germanium (Fd-3m), periodically ordered alloy containing 1 Sn_Ge per 8 Ge lattice sites, charge-neutral Ge7Sn cell with P-43m symmetry, under [111] uniaxial tensile stress, remaining stresses zero by r²SCAN -> d(Ge–Ge) (most elongated Ge–Ge bond, tensile strain ε = 0%) 2.484 Å, d(Ge–Ge) (most elongated Ge–Ge bond, tensile strain ε = 1%) 2.500 Å, d(Ge–Ge) (most elongated Ge–Ge bond, tensile strain ε = 2.5%) 2.525 Å, d(Ge–Ge) (most elongated Ge–Ge bond, tensile strain ε = 5%) 2.570 Å, d(Ge–Ge) (most elongated Ge–Ge bond, tensile strain ε = 7.5%) 2.622 Å, d(Ge–Ge) (most elongated Ge–Ge bond, tensile strain ε = 10%) 2.679 Å